DFT results

formula	case	theory	remark	reaction energy ΔE, separated reactants → separated products [eV]	E(adsorbed products) − E(separated reactants), before desorption [eV]	E_des (product) [eV]
a-InGaZnO₄ surface, OH coverage 6.9 nm⁻²	reaction O-GaMe2* + H2O → O-GaMe(OH)* + CH4 (co-reactant's ligand exchange; following O-H* + GaMe3 → O-GaMe2* + CH4; the grafted Ga is bonded to two O of the surface), periodic surface cell, 1.16 nm²	RPBE//r2SCAN+rVV10	not checked against measurements; one patch of a glass that a learned potential made; other bonds change too	-0.50	-0.42	-0.08